Simulation summary

Compound	Symmetry	Functional	Directional harmonic mean hole mass ⟨1/m$_h$*⟩⁻¹ [m0]	Voigt–Reuss–Hill shear modulus [GPa]	Young's modulus (Voigt–Reuss–Hill average) [GPa]	C$_{11}$ [GPa]	C$_{12}$ [GPa]
CaZnPH	R-3m	GGA-PBEsol	0.265	50.66	121.3	149.3	39.68